Computed values

We ran scalar-relativistic ωB97M-V on a free pair of neutral lithium and hafnium atoms (lowest-energy state found, classical scattering from the repulsive branch, as a function of c.m. collision energy) (remark: not checked against measurements) and found that its momentum-transfer cross section (at 100 eV) is 2.13 Å², its momentum-transfer cross section (at 300 eV) is 1.13 Å², its momentum-transfer cross section (at 1000 eV) is 0.507 Å² and its momentum-transfer cross section (at 3000 eV) is 0.215 Å². When an In atom (bonded to 5 O; 2.32 Å from the defect) at an O vacancy (charge +2; the missing O was bonded to 3 In; nearest metals In at 2.1 Å, In at 2.3 Å, In at 2.9 Å, Zn at 2.9 Å and Zn at 3.1 Å) in non-crystalline In-Zn oxide of metal composition In:Zn = 1:5 is calculated with LAK on r2SCAN geometries (remark: such values missed their lab check, which had only other elements; a learned potential made the glass; includes a lasting rearrangement of the glass), the quadrupole coupling C_Q of ¹¹⁵In is -235 MHz.